Simulation summary

Sn_Cu (site 2 of 3) in orthorhombic Sr4Cu3Ga (Pmm2) (1 in every 12 substituted) was studied in r2SCAN meta-GGA, where its unit-cell parameter a equals 4.492 Å, its lattice constant b equals 4.556 Å, its c equals 11.55 Å, its mean dopant–neighbour distance over the 2 closest atoms equals 2.808 Å and its atomic volume change ΔΩ/Ω_0 equals 2.093 %.
Within HSE06 hybrid DFT, neutral La_Al in orthorhombic LaPt3Al2 (Cmcm) (24 atoms per supercell) is found to have a mean density of states in a window of roughly ±0.4 eV centred on E_F of 0.376 states/eV per atom.
Within DFT (PBEsol), orthorhombic Sc4Li2Al3Ga (Amm2) is found to have a ΔE_f of -0.29 eV/atom.
Within r2SCAN meta-GGA, Si_Ge (site 3 of 3) in hexagonal UFe6Ge6 (P6/mmm) (x_Si = 5.56%) is found to have a mean density of states in a window of roughly ±0.4 eV centred on E_F of 0.729 states/eV per atom, a spin polarization around the Fermi energy of 3.27 %, a M_tot per cell of 48.3 μ_B and a largest single-site spin moment (m_max) of 2.563 μ_B.